Calculated properties

compound	space group	method	ΔE_f [eV atom⁻¹]
BaLaPt4	F-43m	r2SCAN	-0.98
BrCl5LuRb3	P1	r2SCAN	-2.39
AgBaH6Ir	F-43m	r2SCAN	-0.37
t-LaO4V	-	OFR2	-3.16